First-principles data

| Formula | System | Method | Remark | Site-to-site variation (1σ) in the In 3d core-level shift across the 7 sites where the atom in question is In [eV] | Site-to-site variation (1σ) in the Zn 2p core-level shift across the 10 sites where the atom in question is Zn [eV] |
|---|---|---|---|---|---|
| In-Ga-Zn oxide (amorphous, 2:1:3 metal atomic ratio) | nearest metal to an H on metal at an O vacancy holding one H (charge +1) | r2SCAN ΔSCF | not checked against measurements; a learned potential made the glass; some sites include a lasting rearrangement of the glass | 0.26 | 0.25 |